According to LAK on r2SCAN geometries, a Ga atom (bonded to 4 O; 3.60 Å from the defect) at interstitial H (charge +1; as a hydroxyl; nearest metals Ga at 2.4 Å, Zn at 2.4 Å, Ga at 3.0 Å, Zn at 3.1 Å and Zn at 3.5 Å) in amorphous Ga-Zn-O with Ga:Zn = 1:1 (remark: such values missed their lab check; a learned potential made the glass) has a quadrupole coupling C_Q of ⁷¹Ga of -13.1 MHz.
At the r²SCAN level, a free-standing 0.72 nm thick (110) film of ScAl (space group No. 221) (3-monolayer film, J ∥ [001], 300 K) (remark: not checked against measurements) shows a ballistic conductance per width of 6.28 G₀/nm, a ballistic conductance per cross-sectional area of 0.680 ×10¹⁵ S/m², a ratio to the bulk's ballistic conductance per area of 1.79 and a ratio to the bulk's conductivity (at the same constant relaxation time) of 1.43.
At the RPBE on rescaled rev-vdW-DF2 geometries level, Cu substituting for one Si atom at a depth of 5.1 Å in Si/Ti-terminated Ti5Si3(0001) (remark: the same calculation in rev-vdW-DF2 missed its lab check on pure metals) shows a substitution energy (Cu taken from solid Cu, Si returned to solid Si) of 2.06 eV.
At the HSE06 on r2SCAN geometries level, an In atom (neighbours O at 2.10, 2.11, 2.13, 2.21 and 2.29 Å; nearest metal Zn at 3.19 Å; 4.59 Å from the defect) at an O vacancy holding one H (charge 0; as H on metal; the missing O was bonded to 1 Ga and 3 Zn; nearest metals Zn at 1.5 Å, Zn at 1.9 Å, Zn at 2.3 Å, Ga at 2.5 Å and In at 3.6 Å) in amorphous In-Ga-Zn-O (In:Ga:Zn = 1:3:6) (remark: not checked against measurements; a learned potential made the glass; it may ionize in a larger cell; this method's Ga and In couplings were 30 to 70% too small in two measured radicals; the isotropic part lacks core polarization; this form is never the stable one in HSE06) shows an isotropic ¹¹⁵In hyperfine coupling of 167 MHz, a principal ¹¹⁵In hyperfine value (smallest in size) of 162 MHz, a principal ¹¹⁵In hyperfine value (middle in size) of 162 MHz and a principal ¹¹⁵In hyperfine value (largest in size) of 177 MHz.
At the LC-ωPBE level, a silicon dangling bond with two O back-bonds and one Si back-bond near the SiO2/Si(111) interface (1.4 Å into the amorphous SiO2 from interface 1, total charge 0, reaction: Si• + H2O → Si-OH + H) (remark: one path at one site in one model; the bonds that change differ from those named; the released atom ends up bonded, not free; an end point may not be fully relaxed; only one step of a longer route, starting from an intermediate; not checked against measurements) shows an energy of the transition state relative to the neutral dangling bond alone and H2O in the gas of -0.17 eV.
According to RPBE on r2SCAN geometries, Sc diffusing by the vacancy mechanism in Ni3Si (space group No. 221) (from substitutional Sc on the Ni sublattice plus an Ni vacancy, the most stable pair having Sc on an Si site) (remark: the same calculation in r2SCAN missed its lab check; an upper bound) has an activation energy of diffusion at a fixed vacancy concentration of 0.63 eV.
According to r2SCAN+rVV10//rev-vdW-DF2, Rh(C2H4)2(acac) on Rh(211) with 5.6 Al atoms nm⁻² preadsorbed (1.78 nm² cell, acac: acetylacetonate) (remark: the same calculation in rev-vdW-DF2 missed its lab check on clean surfaces; it may split as it lands; the slab's lower magnetic state isn't used; it binds differently on the clean surface) has a change in adsorption energy from the clean surface (positive if weaker) of 0.25 eV.
According to dielectric-dependent r2SCAN hybrid on r2SCAN geometries, Si on Sb's site at the Sb core of the 90° Shockley partial in GaSb (space group No. 216) (Burgers vector 1/6⟨112⟩, line along ⟨110⟩, glide plane (111), core structure: glide set, with the double-period reconstruction, one defect per 17.3 Å of line) (remark: the same calculation in r2SCAN missed its lab check in Si; includes the potential of a charged line, which depends on the cell; an electronic state is unsure) has a binding energy to the dislocation (positive if they attract, charge -1) of 0.40 eV.
At the HSE06 ΔSCF on r2SCAN geometries level, a Ga atom (neighbours O at 1.81, 1.82, 1.83 and 1.89 Å; nearest metal Ga at 3.14 Å; 2.42 Å from the defect) at interstitial H (charge +1; as a hydroxyl; nearest metals Ga at 2.4 Å, Ga at 2.4 Å, Ga at 2.8 Å, Ga at 3.0 Å and Ga at 3.1 Å) in amorphous Ga-Zn-O with Ga:Zn = 5:1 (remark: not checked against measurements; a learned potential made the glass; without the cell's charged background, about 0.2 eV higher per unit of positive charge) shows a core-level Ga 2p binding-energy shift (relative to its element's mean in the defect-free film) of 0.22 eV.
At the rev-vdW-DF2 level, an ordered monolayer of the amine C6H7N (R-NH2 → RNH2*, R = phenyl) on bare wurtzite ZnO(10-10) (2.39 molecules per nm², 2 per cell) (remark: this kind of calculation missed its lab check) shows a monolayer thickness (from the uncoated surface's top atom to the molecules', not counting H) of 3.8 Å.
At the optB88-vdW//rev-vdW-DF2 level, C2H5* → CH3* + CH2* on the Mo/Si-terminated tetragonal MoSi2(110) surface (remark: not checked against measurements) shows a reaction energy (each species adsorbed separately) of 0.08 eV.
At the r²SCAN level, a Co interstitial in W2N (space group No. 141) shows a Bader charge of Co of -0.89 e, a magnetic moment of Co of 0 μB, a relaxation volume of 14.6 Å³ and a shortest Co-W distance of 2.16 Å.
At the PBE0-D3(BJ)//ωB97X-D3(BJ) level, gaseous Nb(SiMe3)F4 (name: tetrafluoro(trimethylsilyl)niobium) (remark: not checked against measurements) shows a vertical ionization energy of 9.11 eV, an adiabatic ionization energy (the cation is rearranged) of 7.13 eV, a vertical electron affinity of 0.91 eV, an adiabatic electron affinity of 1.71 eV and an anion vertical detachment energy of 2.37 eV.
At the r2SCAN on r2SCAN+rVV10 geometries level, reacted MeOH (split into CH3O (on Si) and H (on C)) on clean hexagonal 4H-SiC(11-20) (at a coverage of 0.93/nm²) (remark: other products may be lower) shows a shift of the vacuum level by the adsorbate (relative to the adsorbate-free surface) of -0.34 eV.
According to r2SCAN on HSE06 geometries, a N–N defect pair (N_O–N_O) in alpha-quartz GeO2 (charge +1, spin 1/2, about C1 symmetry, nucleus: Ge with 3 O at 1.72 to 1.75 Å and 1 N at 1.96 Å, 3.04 Å from the atom with the most spin) (remark: the isotropic part lacks core polarization) has an isotropic ⁷³Ge hyperfine coupling a of 3.02 MHz and an axial ⁷³Ge hyperfine coupling b (A∥ = a + 2b) of -0.70 MHz.
At the transition-state theory on PBEsol with r2SCAN+rVV10's prefactor level, F/1T-ZrS2 monolayer (single adatom) (remark: the same calculation in r2SCAN+rVV10 missed its lab check on barriers) shows a rate per path of hopping in the easiest direction (25 °C) of 7.6 s⁻¹, a rate per path of hopping in the easiest direction (100 °C) of 1700 s⁻¹, a rate per path of hopping in the easiest direction (250 °C) of 860000 s⁻¹ and a rate per path of hopping in the easiest direction (400 °C) of 2.7e+07 s⁻¹.